Computed values

DFT (PBEsol) run on Mn3NP (Cmcm) (remark: without LO-TO splitting) finished: maximum zone-center phonon frequency (no LO-TO splitting) = 713 cm⁻¹
DFT (PBEsol) run on ordered Ba0.5Sr0.5SnSe2 (#10) (remark: without LO-TO splitting) finished: maximum zone-center phonon frequency (no LO-TO splitting) = 146 cm⁻¹
SevenNet-l3i5 (machine-learned potential) run on Cd2ZnO2Cl2 (#12) (remark: without LO-TO splitting) finished: maximum zone-center phonon frequency (no LO-TO splitting) = 620 cm⁻¹
r²SCAN+D3(BJ) run on C2H2N2S (#62), under 2 GPa (remark: without LO-TO splitting) finished: maximum zone-center phonon frequency (no LO-TO splitting) = 3480 cm⁻¹
r2SCAN meta-GGA run on MgCdZnSe3 (#44) (remark: without LO-TO splitting) finished: maximum zone-center phonon frequency (no LO-TO splitting) = 311 cm⁻¹
rigid-ion Morse (force field) run on 9R-barium germanate (remark: without LO-TO splitting) finished: maximum zone-center phonon frequency (no LO-TO splitting) = 882 cm⁻¹
rVV10 run on C10H8BF2N2 (#2) (remark: without LO-TO splitting) finished: maximum zone-center phonon frequency (no LO-TO splitting) = 3137 cm⁻¹
HSE06 hybrid DFT run on Ba6MgCu (#139) (remark: without LO-TO splitting) finished: maximum zone-center phonon frequency (no LO-TO splitting) = 158 cm⁻¹
MACE-MPA-0 (machine-learned potential) run on Sc4ZrAg (P4/mmm) (remark: without LO-TO splitting) finished: maximum zone-center phonon frequency (no LO-TO splitting) = 166 cm⁻¹
HSE06 hybrid DFT run on Ti2FeIr2PdZn2 (P-4m2) (remark: without LO-TO splitting) finished: maximum zone-center phonon frequency (no LO-TO splitting) = 333 cm⁻¹
PET-MAD-S 1.6 (machine-learned potential) run on SnSi5C6 (#115) (remark: without LO-TO splitting) finished: maximum zone-center phonon frequency (no LO-TO splitting) = 878 cm⁻¹
DFT (PBEsol) run on Nb7Co (Im-3m) (remark: without LO-TO splitting) finished: maximum zone-center phonon frequency (no LO-TO splitting) = 250 cm⁻¹